{"compound": "CrC", "space_group": "Fm-3m, no. 225", "method": "LDA", "mass per unit volume [g/cm^3]": 6.652, "average nearest-neighbor distance ⟨dNN⟩ [angstrom]": 1.999, "a-axis length [angstrom]": 3.998, "average distance from the Cr site to its 6 nearest neighbors [angstrom]": 1.999, "expt.": "a = 4.03 Å (NaCl type)"}
{"compound": "PbBi2ZrO6", "space_group": "R3, no. 146", "method": "LDA", "heat of formation [eV/atom]": -2.11}
{"compound": "SrSnBr2I2", "space_group": "R3m, no. 160", "method": "rev-vdW-DF2", "mass per unit volume [g/cm^3]": 4.386, "average nearest-neighbor distance ⟨dNN⟩ [angstrom]": 3.107, "a-axis length [angstrom]": 4.537, "length of lattice vector c [angstrom]": 39.50, "average distance from the Sr site to its 6 nearest neighbors [angstrom]": 3.153}
{"compound": "In7P6As", "space_group": "R3m, no. 160", "system": "-0.8% (0001) biaxial strain", "method": "GGA-PBEsol", "remark": "doubtful: the gap is so narrow that the bands may be inverted", "direction-averaged hole mass mh (harmonic mean) [m0]": 0.106}
{"compound": "CoZrP2", "space_group": "P4/nmm, no. 129", "system": "+2% uniaxial strain parallel to [001]", "method": "MACE-MPA-0 (machine-learned potential)", "strain-induced change in total energy [meV/atom]": 2.578, "uniaxial tensile stress (negative in compression) [GPa]": 3.024}
{"compound": "B5NP4", "space_group": "Cm, no. 8", "system": "under uniaxial strain of -3% in the [010] direction, other dimensions fixed", "method": "PBE+D3(BJ)", "calculated minimum vertical band gap [eV]": 1.059}
{"compound": "Sr2MnCoO6", "space_group": "P4/mmm, no. 123", "system": "-2% uniaxial strain parallel to [110]", "method": "GGA-PBEsol", "volume [Å^3/atom]": 10.7}
{"compound": "CrTi6C4Nb", "space_group": "P-6m2, no. 187", "method": "GGA-PBE", "heat of formation [eV/atom]": -0.55}
{"compound": "InGa3Te4", "space_group": "P3m1, no. 156", "system": "+1% uniaxial strain parallel to [1-100]", "method": "PBE+D4", "remark": "doubtful: the gap is so narrow that the bands may be crossed or inverted", "calculated electronic band gap [eV]": 0.13}
{"compound": "Sn3C2Ge", "space_group": "P63mc", "method": "GGA-PBE", "heat of formation [eV/atom]": 0.78}
{"compound": "Sn4Ge3Si5", "space_group": "Cm, no. 8", "method": "SevenNet-l3i5 (machine-learned potential)", "volume [Å^3/atom]": 27.4}
{"compound": "ZnMn3O7", "space_group": "R-3, no. 148", "method": "r²SCAN", "magnetic moment [μB/atom]": 0.82}
{"compound": "Ca3AsSb", "space_group": "Pmm2, no. 25", "system": "+2% (001) biaxial strain", "method": "LAK", "remark": "doubtful", "direction-averaged hole mass mh (harmonic mean) [m0]": 1.839}
{"compound": "In2SeS", "space_group": "R3m, no. 160", "system": "-0.75% uniaxial strain parallel to [0001]", "method": "LDA", "lowest zone-center optical phonon frequency (negative if imaginary) [cm-1]": 43.14}
{"compound": "HfCoNi2Si4", "space_group": "Pm, no. 6", "system": "at 20 GPa", "method": "r²SCAN", "near-Fermi-level density of states (DOS, window half-width ≈ 0.2 eV) [states/eV per atom]": 0.383}
{"compound": "KNaI2", "space_group": "R-3m", "method": "GGA-PBE", "CBM effective mass [m0]": 0.30}